PBEsol gives Cd$_4$STe$_3$ (space group P3m1) (remark: without LO-TO splitting) a highest Γ-point phonon frequency of 266 cm-1.
PBEsol+D3(BJ) predicts that SrSnSeO$_6$ (space group P312) has an electron band mass of 0.51 m_e.
PBEsol gives Pt$_2$ZnCu$_5$ (space group I4/mmm) a DOS within ~0.2 eV of E$_F$ of 0.237 states/eV per atom, a Hill-averaged shear modulus G$_H$ of 75.55 GPa, a Young's modulus (Voigt–Reuss–Hill average) of 200.6 GPa, a C11 of 319.7 GPa, a C12 of 104.8 GPa and a C13 of 159.8 GPa.
HSE06 gives Pb$_3$Mg$_2$S$_5$ (space group R$\bar{3}$m) a calculated VBM–CBM gap of 1.00 eV.
GW (G₀W₀@HSE06) predicts that ScAlN2 (space group P-4m2) (+2% biaxial strain in the (001) plane, other dimensions held) has a calculated VBM–CBM gap of 3.73 eV.
DD-r²SCANH predicts that In$_2$BiSbS$_2$ (space group Cm) (-3% [010] uniaxial strain, lateral dimensions fixed) has a calculated VBM–CBM gap of 1.52 eV.
PBEsol predicts that BeCd$_3$SeTe$_3$ (space group Pmm2) (remark: doubtful) has an ε(0) of 12.1.
rVV10 gives PbB2S3F2 (space group P31m) a Hill-averaged shear modulus G$_H$ of 23.02 GPa, a Young's modulus (Voigt–Reuss–Hill average) of 57.31 GPa, a C11 of 110.5 GPa, a C12 of 23.95 GPa, a C13 of 14.55 GPa and a C33 of 44.33 GPa.
r²SCAN+rVV10 gives Ca$_2$STe (space group P4/mmm) a calculated minimum direct band gap of 2.147 eV.
r2SCAN predicts that YVN2 (space group R-3m) has a formation energy from the elements of -1.40 eV atom⁻¹.
r2SCAN predicts that NaYOsH6 (space group F-43m) (at 8 GPa) has an ε(0) of 10.0.
MACE-MPA-0 (machine-learned potential) gives HfZn$_3$ (space group Pm$\bar{3}$m) (remark: without LO-TO splitting) a highest Γ-point phonon frequency of 163 cm-1.
r²SCAN+SOC predicts that Cu$_2$In (space group I4/mmm) has a DOS within ~0.2 eV of E$_F$ of 0.214 states/eV per atom and an average electron speed at the Fermi level of 12.54 10⁵ m/s.
HSE06 gives ZnWO$_4$ (zinc tungsten oxide) (space group I4$_1$/a) a minimum optical phonon frequency ω$_{min}$ at the Γ point (imaginary modes negative) of -71.02 cm-1.
LDA predicts that InSiTe$_3$ (space group P$\bar{3}$1m) (+2.4% equibiaxial strain in (0001)) (remark: doubtful: the gap is so narrow that the bands may be crossed or inverted) has a calculated minimum direct band gap of 0.501 eV.
BEEF-vdW gives Pt$_2$Se$_3$S (space group P2/m) (remark: doubtful: it relaxed to a cell whose proportions differ from the given one's by over 8%) a mean atomic volume of 24.0 Å³/atom.